Simulation summary

[DD-PBE0 on HSE06 geometries] sapphire (aluminium oxide), Ir_Al, charge -3, spin 1/2, about C1 symmetry, nucleus: O with 3 Al at 1.78 to 1.88 Å, 2.55 Å from the atom with the most spin (remark: this charge is never the stable one): isotropic hyperfine parameter a for ¹⁷O = -15.7 MHz, A_dip(¹⁷O) (A∥ = A_iso + 2A_dip) = -3.14 MHz, ¹⁷O nuclear quadrupole coupling e²Qq/h = 2.84 MHz, ∫(ρ↑ − ρ↓) dV over the atom's Voronoi cell = 0.023 electrons
[r²SCAN on HSE06 geometries] β-Ga2O3 (C2/m), Al on Ga's site next to Li on Ga's site, charge +1, spin 3/2, on the Ga site with 4 O at a mean 1.84 Å and the Ga site with 6 O at a mean 2.00 Å, about C1 symmetry, nucleus: O with 1 Al at 1.94 Å, 1 Li at 1.94 Å and 1 Ga at 2.05 Å, with the most spin (remark: the ground state is unsure; in a test radical the isotropic part was over 25% off the all-electron value): isotropic hyperfine parameter a for ¹⁷O = -33.9 MHz, A_dip(¹⁷O) (A∥ = A_iso + 2A_dip) = -41.9 MHz
[DFT-HSE06] ZrSiO4 (I41/amd), La on Zr's site, charge 0, spin 1/2, about C1 symmetry, nucleus: O with 1 Si at 1.66 Å and 2 Zr at 2.21 to 2.30 Å, 2.27 Å from the atom with the most spin (remark: the defect's images may have set the spin's place): isotropic hyperfine parameter a for ¹⁷O = -52.8 MHz, A_dip(¹⁷O) (A∥ = A_iso + 2A_dip) = -56.5 MHz, ∫(ρ↑ − ρ↓) dV over the atom's Voronoi cell = 0.338 electrons, net s-electron spin within the atom's projector augmented-wave sphere = 0.009 electrons, p-projected spin magnetization within the atom's PAW sphere = 0.293 electrons
[PBEsol on HSE06 geometries] m-zirconium oxide, Va_O-Ge_Zr complex, charge +1, spin 1/2, on the O site with 3 Zr at a mean 2.09 Å, about C1 symmetry, nucleus: O with 1 Ge at 1.82 Å and 2 Zr at 2.07 to 2.18 Å, 1.82 Å from the atom with the most spin (remark: this charge is never the stable one): isotropic hyperfine parameter a for ¹⁷O = -38.2 MHz, A_dip(¹⁷O) (A∥ = A_iso + 2A_dip) = -11.6 MHz, ¹⁷O nuclear quadrupole coupling e²Qq/h = -3.60 MHz, ∫(ρ↑ − ρ↓) dV over the atom's Voronoi cell = 0.076 electrons
[DD-PBE0 on HSE06 geometries] quartz (silicon dioxide) (P3221), Ga_Si-As_Si complex, charge -1, spin 1/2, about C1 symmetry, nucleus: O with 2 Si at 1.60 to 1.61 Å, 4.21 Å from the atom with the most spin (remark: this charge is never the stable one): isotropic hyperfine parameter a for ¹⁷O = -5.95 MHz, A_dip(¹⁷O) (A∥ = A_iso + 2A_dip) = -1.76 MHz, ¹⁷O nuclear quadrupole coupling e²Qq/h = -4.97 MHz, ∫(ρ↑ − ρ↓) dV over the atom's Voronoi cell = 0.009 electrons
[PBEsol on HSE06 geometries] monoclinic HfO2 (P21/c), F on O's site next to La on Hf's site, charge +1, spin 1/2, on the O site with 3 Hf at a mean 2.08 Å, about C1 symmetry, nucleus: O with 1 O at 2.09 Å and 4 Hf at 2.21 to 2.46 Å, 2.09 Å from the atom with the most spin: isotropic hyperfine parameter a for ¹⁷O = -51.2 MHz, A_dip(¹⁷O) (A∥ = A_iso + 2A_dip) = -61.4 MHz, ¹⁷O nuclear quadrupole coupling e²Qq/h = -5.61 MHz, ∫(ρ↑ − ρ↓) dV over the atom's Voronoi cell = 0.390 electrons
[DFT-HSE06] bixbyite yttrium(III) oxide, Va_O-N_O complex, charge +2, spin 1/2, about C1 symmetry, nucleus: O with 4 Y at 2.16 to 2.35 Å, 3.13 Å from the atom with the most spin: isotropic hyperfine parameter a for ¹⁷O = -1.46 MHz, A_dip(¹⁷O) (A∥ = A_iso + 2A_dip) = -1.73 MHz, ¹⁷O nuclear quadrupole coupling e²Qq/h = -1.03 MHz, EFG asymmetry parameter η = 0.57, ∫(ρ↑ − ρ↓) dV over the atom's Voronoi cell = 0.012 electrons, p-projected spin magnetization within the atom's PAW sphere = 0.007 electrons
[DD-PBE0 on HSE06 geometries] indium gallium zinc oxide (InGaZnO4) (P2/m), W_In, Ga and Zn ordered in rows, charge +2, spin 1/2, on the In site with 6 O at a mean 2.19 Å, about Ci symmetry, nucleus: O with 1 Ga at 2.03 Å, 1 W at 2.04 Å and 2 In at 2.29 to 2.30 Å, 2.04 Å from the atom with the most spin, mean of 2 alike (remark: sensitive to the k-mesh): isotropic hyperfine parameter a for ¹⁷O = -1.54 MHz, A_dip(¹⁷O) (A∥ = A_iso + 2A_dip) = -4.02 MHz, ¹⁷O nuclear quadrupole coupling e²Qq/h = 1.43 MHz, ∫(ρ↑ − ρ↓) dV over the atom's Voronoi cell = 0.037 electrons
[DFT-HSE06] hafnon (hafnium orthosilicate), Si_Hf-Si_Hf complex, charge +3, spin 3/2, about C1 symmetry, nucleus: O with 1 Si at 1.71 Å and 1 Hf at 2.33 Å, 3.05 Å from the atom with the most spin: isotropic hyperfine parameter a for ¹⁷O = -17.4 MHz, A_dip(¹⁷O) (A∥ = A_iso + 2A_dip) = -42.9 MHz, ¹⁷O nuclear quadrupole coupling e²Qq/h = -14.2 MHz, EFG asymmetry parameter η = 0.39, ∫(ρ↑ − ρ↓) dV over the atom's Voronoi cell = 0.886 electrons, net s-electron spin within the atom's projector augmented-wave sphere = 0.013 electrons
[DFT-HSE06] rutile TiO2 (P42/mnm), Ag on Ti's site, charge 0, spin 1/2, about D2h symmetry, nucleus: O with 2 Ti at 1.92 to 2.01 Å and 1 Ag at 2.01 Å, 2.01 Å from the atom with the most spin, mean of 4 alike (remark: this charge is never the stable one): isotropic hyperfine parameter a for ¹⁷O = -12.9 MHz, A_dip(¹⁷O) (A∥ = A_iso + 2A_dip) = -6.53 MHz, ¹⁷O nuclear quadrupole coupling e²Qq/h = -8.55 MHz, EFG asymmetry parameter η = 0.43, ∫(ρ↑ − ρ↓) dV over the atom's Voronoi cell = 0.036 electrons, net s-electron spin within the atom's projector augmented-wave sphere = 0.002 electrons
[r²SCAN on HSE06 geometries] cubic indium sesquioxide, Os_In, charge +1, spin 1, on the In site with 6 O at a mean 2.18 Å, about Ci symmetry, nucleus: O with 1 Os at 2.05 Å and 3 In at 2.19 to 2.26 Å, 2.05 Å from the atom with the most spin, mean of 2 alike (remark: in a test radical the isotropic part was over 25% off the all-electron value): isotropic hyperfine parameter a for ¹⁷O = -1.35 MHz, A_dip(¹⁷O) (A∥ = A_iso + 2A_dip) = -2.37 MHz
[PBEsol on HSE06 geometries] hafnium zirconate (HfZrO4) (Pc), Va_Zr-W_Hf complex, polar orthorhombic phase, Hf and Zr in alternate (001) planes, charge -3, spin 1/2, about C1 symmetry, nucleus: O with 1 W at 2.06 Å, 1 Hf at 2.07 Å and 1 Zr at 2.16 Å, 2.06 Å from the atom with the most spin: isotropic hyperfine parameter a for ¹⁷O = -2.07 MHz, A_dip(¹⁷O) (A∥ = A_iso + 2A_dip) = -4.99 MHz, ¹⁷O nuclear quadrupole coupling e²Qq/h = 2.46 MHz, ∫(ρ↑ − ρ↓) dV over the atom's Voronoi cell = 0.047 electrons
[DFT-HSE06] rock-salt magnesia, Zr_Mg, charge 0, spin 1, about D4h symmetry, nucleus: O with 6 Mg at 2.08 to 2.12 Å, 4.73 Å from the atom with the most spin, mean of 8 alike: isotropic hyperfine parameter a for ¹⁷O = -0.49 MHz, A_dip(¹⁷O) (A∥ = A_iso + 2A_dip) = -0.13 MHz, ¹⁷O nuclear quadrupole coupling e²Qq/h = 0.31 MHz, EFG asymmetry parameter η = 0.07, ∫(ρ↑ − ρ↓) dV over the atom's Voronoi cell = 0.001 electrons
[DD-PBE0 on HSE06 geometries] alpha-quartz germanium oxide, Va_O-Al_Ge complex, charge 0, spin 1/2, about C1 symmetry, nucleus: O with 2 Ge at 1.74 to 1.75 Å, 3.32 Å from the atom with the most spin: isotropic hyperfine parameter a for ¹⁷O = -7.25 MHz, A_dip(¹⁷O) (A∥ = A_iso + 2A_dip) = -0.93 MHz, ¹⁷O nuclear quadrupole coupling e²Qq/h = -7.52 MHz, ∫(ρ↑ − ρ↓) dV over the atom's Voronoi cell = 0.013 electrons